Task: estimate the r2SCAN+rVV10 result for MgGeS₂ [R3̄m, No. 166].
Answer: bulk modulus 76 GPa